- a-SiO<sub>2</sub> with a surface OH coverage of 4.1 per nm², bis(tert-butylimido)bis(dimethylamido)molybdenum adsorbed on a full inhibitor layer of bis(dimethylamino)dimethylsilane (bound by SiMe2(NMe2)2 + H* → SiC4H12N* + C2H7N; 2.1 per nm²), less one molecule per cell,, 1.45 nm² supercell: rev-vdW-DF2//r2SCAN+rVV10 (remark: not checked against measurements; one patch of a glass that a learned potential made; the reference layer relaxed to a lower form; the slab has a lower form) E<sub>ads</sub> of the molecule (negative = bound) -0.82 eV